Computed values

Compound	Space group	System	Method	Remark	Result
AuSe6Br2	P-1	-	r2SCAN+D3(BJ)	-	cell parameter a 4.313 Å; length of lattice vector b 7.754 Å; unit-cell parameter c 8.025 Å
W2Al5	P4/mbm, no. 127	-	r2SCAN	-	cell parameter a 9.133 Å; unit-cell parameter c 2.722 Å; crystal density 7.352 g cm⁻³; ⟨d_NN⟩ 2.692 Å; shortest interatomic distance 2.687 Å
AgBSe2	I-42d, no. 122	-	HSE06	-	cell parameter a 5.775 Å; unit-cell parameter c 9.149 Å; crystal density 6.021 g cm⁻³; ⟨d_NN⟩ 2.226 Å; shortest interatomic distance 2.082 Å
PdNiF6	R-3, no. 148	cobalt-on-nickel substitution, 1/4 substitution	r2SCAN	-	cell parameter a 4.904 Å; unit-cell parameter c 13.51 Å; mean distance between the dopant and its 6 nearest neighbours 1.948 Å; relative change in volume per atom 0.776 %
TlCuBiCl6	C2, no. 5	-	r2SCAN	-	cell parameter a 7.013 Å; length of lattice vector b 11.39 Å; unit-cell parameter c 6.918 Å
SrPF	Cmcm, no. 63	-	r2SCAN	-	cell parameter a 4.191 Å; length of lattice vector b 13.92 Å; unit-cell parameter c 3.943 Å; crystal density 3.973 g cm⁻³; ⟨d_NN⟩ 2.403 Å; average distance d_avg from P to the 2 nearest atoms 2.264 Å
TaIr	Pmma, no. 51	copper-on-tantalum substitution (site 2 of 2), 1/12 substitution	r2SCAN	-	cell parameter a 13.68 Å; length of lattice vector b 2.860 Å; unit-cell parameter c 4.798 Å; mean distance between the dopant and its 12 nearest neighbours 2.784 Å; relative change in volume per atom -1.335 %
TaRh2Zn	I4/mmm, no. 139	-	r2SCAN	-	cell parameter a 4.094 Å; unit-cell parameter c 6.924 Å
ScTiP	P4/nmm, no. 129	-	r2SCAN	-	cell parameter a 3.752 Å; unit-cell parameter c 7.080 Å
MnFePd3Ni3	Pmmm, no. 47	-	PBEsol	-	cell parameter a 3.653 Å; length of lattice vector b 3.691 Å; unit-cell parameter c 7.422 Å; crystal density 10.06 g cm⁻³; ⟨d_NN⟩ 2.544 Å; average distance d_avg from Pd to the 12 nearest atoms 2.624 Å
In2Bi2Te5	P-3m1	-	r2SCAN+D3(BJ)	-	cell parameter a 4.330 Å; unit-cell parameter c 18.00 Å
8H-SiC	P63mc	Se substituting for C (site 4 of 4), 3.12% Se	r2SCAN	-	cell parameter a 3.100 Å; unit-cell parameter c 20.31 Å; mean distance between the dopant and its 4 nearest neighbours 2.310 Å; relative change in volume per atom 2.241 %
SrZnGa	P6_3/mmc, no. 194	cadmium-on-zinc substitution, 1/8 substitution	PBEsol	doubtful: the k-mesh, or the interpolation on it, may be too coarse	cell parameter a 4.574 Å; unit-cell parameter c 7.940 Å
BaMgPt2Al	I-4m2	-	r2SCAN	-	cell parameter a 4.312 Å; unit-cell parameter c 11.69 Å; crystal density 8.840 g cm⁻³; ⟨d_NN⟩ 2.764 Å; shortest interatomic distance 2.611 Å
La2MnCo3As4	P-4m2, no. 115	-	r2SCAN	not the ground state	cell parameter a 4.212 Å; unit-cell parameter c 9.914 Å
Hf5Ti2C7	C2/m	N substituting for C (site 2 of 4), 1 in 21	r2SCAN	-	cell parameter a 5.587 Å; length of lattice vector b 3.225 Å; unit-cell parameter c 18.44 Å; mean distance between the dopant and its 6 nearest neighbours 2.309 Å; relative change in volume per atom -0.312 %